a-InGaZnO4 (cooling rate 270 K/ps), O atom (bonded to 1 In and 3 Zn; 3.00 Å from the defect) at an O vacancy holding two H (charge 0; as two H on metals; the missing O was bonded to 1 In, 1 Ga and 2 Zn; nearest metals Ga at 1.8 Å, Zn at 2.0 Å, In at 2.2 Å, Zn at 2.3 Å and In at 3.6 Å); HSE06 on r2SCAN geometries (remark: such values missed their lab check; a learned potential made the glass); ¹⁷O quadrupole coupling constant (C_Q): 2.85 MHz
MoP2 [Cmc21], DFT-r2SCAN optimised structure, a_0 < c_0 < b_0; r2SCAN + Boltzmann transport with a constant mean free path (remark: not checked against measurements); transverse ordinary magnetoresistance Δρ/ρ_0 (three-axis mean, B × mean free path = 100 T·nm): 0.47 %; transverse ordinary magnetoresistance Δρ/ρ_0 (three-axis mean, B × mean free path = 1000 T·nm): 27 %; longitudinal orbital MR (three-axis average, field × mean free path = 100 T nm): 0.072 %; longitudinal orbital MR (three-axis average, field × mean free path = 1000 T nm): 3.8 %